| compound | symmetry | functional | εs | observed |
|---|---|---|---|---|
| NdSBr | P21/c | r2SCAN+D4 | 11 | - |
| wolframite-type zinc molybdenum oxide | - | r²SCAN | 20 | ZnMoO4 (P-1): static permittivity 8.67 (ceramic, microwave frequency) |
| La3GaO6 | Cmc21 | HSE | 17 | - |
| thorium nitride fluoride (ThNF) | R-3m | r2SCAN+rVV10 | 18 | - |